First-principles data

- HfZrO4 (Pc), Mg on Hf's site next to Y on Hf's site, polar orthorhombic phase, Hf and Zr in alternate (001) planes, charge 0, spin 1/2, about C1 symmetry, nucleus: O with 2 Zr at 2.09 to 2.10 Å, 1 O at 2.17 Å and 1 Hf at 2.63 Å, with the most spin: PBEsol on HSE06 geometries (remark: a lower, rearranged state exists) ¹⁷O hyperfine coupling (A_xx + A_yy + A_zz)/3 -27.3 MHz, axial component of the ¹⁷O hyperfine tensor, (A∥ − A_iso)/2 -78.5 MHz, nuclear quadrupole coupling constant of ¹⁷O -7.65 MHz, Voronoi spin population of the atom 0.511 electrons